DFT results

DFT (r2SCAN) gives Nb2Ni12P7 [P-6] a formation energy of -0.65 eV atom⁻¹. DFT (r2SCAN) gives HoCuW2O8 [P2/c] a formation energy of -2.48 eV atom⁻¹. r2SCAN+rVV10 predicts that rhombohedral Rb$_{3}$NpPu$_{3}$Te$_{8}$ [R$\bar{3}$m] has a formation energy of -1.37 eV atom⁻¹. DFT (r2SCAN) gives tetragonal NbMnRu$_{2}$ [P4/mmm] a formation energy of -0.29 eV atom⁻¹. r2SCAN+U gives trigonal Tl$_{3}$CdMn$_{2}$F$_{9}$ [P$\bar{3}$m1] a formation energy of -2.48 eV atom⁻¹. r2SCAN+rVV10 predicts that monoclinic Ba$_{6}$SbS$_{2}$Cl$_{3}$ [C2/m] has a formation energy of -2.21 eV atom⁻¹. DFT (r2SCAN) gives tetragonal ordered Mg$_{2.5}$Zn$_{0.5}$In$_{2}$ [P4/mmm] a formation energy of -0.12 eV atom⁻¹. DFT (r2SCAN) predicts that cubic VFe$_{4}$Au [F$\bar{4}$3m] has a formation energy of -0.02 eV atom⁻¹. DFT (r2SCAN) gives ScZr2 [Cmcm] a formation energy of 0.00 eV atom⁻¹. DFT (r2SCAN) gives Cu3Zn(P2O7)2 [P21/c] a formation energy of -1.85 eV atom⁻¹. r2SCAN+U predicts that orthorhombic CaCoF$_{4}$ [Cmmm] has a formation energy of -3.25 eV atom⁻¹. DFT (r2SCAN) gives monoclinic Fe$_{2}$Pd$_{8}$Pt [C2/m] a formation energy of -0.13 eV atom⁻¹. DFT (r2SCAN) gives cubic ScCu$_{4}$Zn [F$\bar{4}$3m] a formation energy of -0.23 eV atom⁻¹. DFT (r2SCAN) gives orthorhombic SmFeB$_{4}$ [Pbam] a formation energy of -0.52 eV atom⁻¹. r2SCAN+rVV10 predicts that TlNpSnCl6 [P-31c] has a formation energy of -1.72 eV atom⁻¹. DFT (r2SCAN) predicts that orthorhombic Ta$_{2}$NiP [Amm2] has a formation energy of -0.73 eV atom⁻¹. DFT (r2SCAN) predicts that orthorhombic Sc$_{6}$Ni$_{2}$Al [Immm] has a formation energy of -0.37 eV atom⁻¹. DFT (r2SCAN) predicts that Mg5Sb4 [Cmce] has a formation energy of -0.32 eV atom⁻¹. DFT (r2SCAN) predicts that monoclinic Mg$_{6}$ZnIn$_{3}$ [P2$_{1}$/m] has a formation energy of -0.09 eV atom⁻¹. DFT (r2SCAN) predicts that tetragonal VBO$_{4}$ [I$\bar{4}$] has a formation energy of -2.49 eV atom⁻¹. DFT (r2SCAN) gives Ba2ZnRhO6 [Fm-3m] a formation energy of -1.90 eV atom⁻¹. DFT (r2SCAN) predicts that monoclinic Na$_{2}$YInO$_{4}$ [P2/m] has a formation energy of -2.43 eV atom⁻¹. r2SCAN+rVV10 predicts that K5HBr4 [I4/mmm] has a formation energy of -1.62 eV atom⁻¹. DFT (r2SCAN) gives Fr3OsF7 [P4/mbm] a formation energy of -2.55 eV atom⁻¹. DFT (r2SCAN) gives triclinic SrAsO$_{3}$ [P1] a formation energy of -2.26 eV atom⁻¹. DFT (r2SCAN) predicts that orthorhombic AgCuSn$_{2}$S$_{4}$ [Fmm2] has a formation energy of -0.31 eV atom⁻¹. DFT (r2SCAN) gives Ti2CrRu [P4/mmm] a formation energy of -0.38 eV atom⁻¹. DFT (r2SCAN) predicts that monoclinic Na$_{3}$Mn$_{2}$PuSe$_{6}$ [C2/m] has a formation energy of -1.26 eV atom⁻¹. DFT (r2SCAN) gives LaZn3Ga3 [P21/m] a formation energy of -0.37 eV atom⁻¹. DFT (r2SCAN) predicts that orthorhombic LaMn$_{2}$Si$_{2}$ [Imma] has a formation energy of -0.51 eV atom⁻¹. DFT (r2SCAN) gives orthorhombic Sc$_{6}$Zn$_{2}$Ga [Immm] a formation energy of -0.31 eV atom⁻¹. DFT (r2SCAN) gives tetragonal MoCoZn [I4mm] a formation energy of 0.05 eV atom⁻¹.